Cu7O8 (Fm-3m) | r2SCAN meta-GGA | magnetic moment per atom: 0.1 Bohr magnetons per atom
As2Be2O7 (P-31m) | r2SCAN+rVV10 | K0: 127 GPa
4H-Se2Sn (P63mc) | optB86b-vdW | E_f: -0.3 eV per atom; vs experiment: Se2Sn (P-3m1): formation enthalpy = -125 kJ/mol, or -0.432 eV/atom (298 K)
Li2O2Pb (C2/c) | r2SCAN meta-GGA | volume: 12 Å^3/atom
P2Sn2Sr (R-3m) | r2SCAN+rVV10 | mass density: 4.99 g/cm^3 | ΔE vs. competing phases: -35 meV atom⁻¹ | energy of cohesion: 3.82 eV per atom
Li2BaTe2 (P-3m1) | GGA-PBE | volume: 32 Å^3/atom
IrB (Pm-3m) | GGA-PBE | volume: 10 Å^3/atom
F6H8InN2Na (Fm-3m) | r2SCAN meta-GGA | volume: 9 Å^3/atom
Ba2Se4Zr (I4/mmm) | r2SCAN+rVV10 | volume: 31 Å^3/atom
F5Mn2Na (P-42m) | r2SCAN meta-GGA | volume: 13 Å^3/atom
LuTa4B5 (Imma) | GGA-PBE | magnetic moment per atom: 0.0 Bohr magnetons per atom
C-type CrO9P3 (Cc) | r2SCAN+U (remark: the magnetic order is undecided) | magnetic moment per atom: 0.2 Bohr magnetons per atom
Au2Ni3Zr (R3m) | r2SCAN meta-GGA | magnetic moment per atom: 0.0 Bohr magnetons per atom
KFe4RuO8 (P-31m) | r2SCAN+U | volume: 12 Å^3/atom
K4CuO4 (I-42m) | r2SCAN meta-GGA | mass density: 2.16 g/cm^3 | ΔE vs. competing phases: 170 meV atom⁻¹ | energy of cohesion: 3.12 eV per atom
Ba2DyNbO6 (Fm-3m) | r2SCANh (remark: 4f moments left out) | magnetic moment per atom: 0.0 Bohr magnetons per atom
K6P3Tl (P1) | r2SCAN+rVV10 | mass density: 2.77 g/cm^3 | energy of cohesion: 2.23 eV per atom
B2Cd2O5 (P-1) | HSE06 hybrid DFT | calculated Eg^dir: 4.35 eV | mass density: 5.10 g/cm^3 | ΔE vs. competing phases: -6 meV atom⁻¹
Cl6LiNb (R3) | HSE06 hybrid DFT | calculated E_gap: 3.3 eV
HfI6Li2 (R-3) | r2SCAN+rVV10 | magnetic moment per atom: 0.0 Bohr magnetons per atom
F5YZn (I-4m2) | GGA-PBE | volume: 18 Å^3/atom
B2CaO6Pb (R-3) | r2SCAN meta-GGA | K0: 115 GPa
Pb2Rb2Se3 (R3) | r2SCAN+rVV10 | mass density: 5.72 g/cm^3 | ΔE vs. competing phases: 6 meV atom⁻¹ | energy of cohesion: 3.23 eV per atom
Ag2Cs2Te4Ti (P42/nnm) | GGA-PBE | E_f: -0.8 eV per atom